Calculated properties

We ran DFT-r2SCAN on Ag2Pt2O7 (Fd-3m) and found that its total magnetic moment per atom is 0.09 Bohr magnetons per atom.
When Y3TaO7 (C2221) is calculated with DFT-r2SCAN, the calculated E_gap is 4.09 eV.
We ran the study of doping limits (r²SCAN, against HSE06's band edges) on NaBiSiO₅ (C2/c, no. 15) and found that its n-type Fermi-level pinning position below the conduction band edge is -0.33 eV.
When Ba₂MgO₃ (Immm, no. 71) is calculated with DFT-r2SCAN, the total magnetic moment per atom is 0.00 Bohr magnetons per atom.
We ran DFT-r2SCAN on ScPdSn (F-43m) and found that its mass per unit volume is 6.94 g/cm^3, its cohesion energy is 4.66 eV/atom and its electronic density of states at the Fermi level N(E_F) is 0.911 per eV per atom.
When Ca4CdO5 (I4/mmm) is calculated with DFT-r2SCAN, the elastic shear modulus is 76 GPa and the elastic modulus is 190 GPa.
When Zr₂₄N₃₁ (Pm, no. 6) is calculated with DFT-r2SCAN, the elastic shear modulus is 102 GPa and the elastic modulus is 261 GPa.
We ran DFT-r2SCAN on Cu₃Ta₂O₈ (P-1, no. 2) and found that its heat of formation is -1.98 eV/atom.
We ran DFT-HSE06 on Ba₅Ru₂O₉I₂ (P6₃/mmc, no. 194) and found that its calculated E_gap is 2.82 eV.
When the (10-11) surface plane of Sc₂MgN (P6₃/mmc, no. 194) is calculated with DFT-r2SCAN, the surface energy γ is 1.26 J m-2.
When Nb4Mn3Fe (Im-3m) is calculated with DFT-r2SCAN, the mass per unit volume is 8.62 g/cm^3, the energy relative to competing phases is 75 meV/atom, the cohesion energy is 4.97 eV/atom and the electronic density of states at the Fermi level N(E_F) is 0.44 per eV per atom.
We ran the study of doping limits (r²SCAN+rVV10, against HSE06's band edges) on Sr₃Si₂As₄ (C2/c, no. 15) and found that its n-type Fermi-level pinning position below the conduction band edge is -0.62 eV, its E_pin(p-type) − E_VBM is -0.31 eV and its doping limit (lesser of n-type and p-type) is -0.62 eV.